{"formula": "Ti3Zn2In", "sg": "P4/mmm", "xc": "r²SCAN", "elastic stiffness constant C11 [GPa]": 207, "elastic stiffness constant C12 [GPa]": 45.6, "elastic stiffness constant C13 [GPa]": 77.6, "elastic stiffness constant C33 [GPa]": 167, "elastic stiffness constant C44 [GPa]": 92.8, "elastic stiffness constant C66 [GPa]": 42.2}